Calculated properties

Formula  Symmetry  Functional  Remark  Energy of mixing from WTi2SiC4 and NbTi2SiC4 in the Pm structure [meV/atom]
Ti₄WNbSi₂C₈  Pm  r²SCAN+SOC  doubtful: it includes the strain energy of another functional's geometry  -5.463